compound	system	theory	remark	isotropic part of the ¹³⁹La hyperfine tensor [MHz]	axial component T of the ¹³⁹La A-tensor (A∥ = a_iso + 2T) [MHz]
A-type lanthanum(III) oxide	complex formed by an O vacancy and a substitutional Al impurity at the La site (V(O)–Al(La)), charge +1, spin 1/2, on the O site with 6 La at a mean 2.73 Å, about Cs symmetry, nucleus: La with 6 O at 2.32 to 2.70 Å, 4.15 Å from the atom with the most spin, mean of 2 alike	HSE06	the isotropic part lacks core polarization	110	16.5